Computed values

When orthorhombic RhPdSn (Pnma) is calculated with r2SCAN meta-GGA, the electronic DOS at the Fermi energy normalised by its fuller-side mean is 0.617 and the avg. density of states g(E) (fuller side) is 0.93 per eV per atom.

We ran r2SCAN meta-GGA on K2NiF4-type Ba2RuO4 (I4/mmm) (remark: the magnetic order is undecided) and found that its magnetic moment is 0.29 μB per atom.

When trigonal Mg3O2(OH)2 (P-3m1) is calculated with r2SCAN+rVV10, the elastic shear modulus is 60 GPa and the elastic modulus is 148 GPa.

We ran r2SCAN+rVV10 on cryolite-type Na3ScCl6 and found that its elastic shear modulus is 14 GPa and its elastic modulus is 35 GPa.

We ran r2SCAN meta-GGA on Nb2InC MAX phase and found that its density ρ is 8.20 g/cm^3, its atomisation energy per atom is 6.24 eV/atom and its DOS(EF) is 0.425 per eV per atom. As measured, Nb2InC (P63/mmc) has a density of 8.3 g/cm³.

When A15 V3As (Pm-3n) is calculated with r2SCAN meta-GGA, the E_f is -0.53 eV/atom.

When the (21-31) surface plane of rhombohedral Co4ZnSi3 (R3) is calculated with r2SCAN meta-GGA, the surface energy per unit area is 2.21 J/m².

We ran r2SCAN meta-GGA on monoclinic La2NiGa (P21/m) and found that its elastic shear modulus is 17.4 GPa and its elastic modulus is 47 GPa.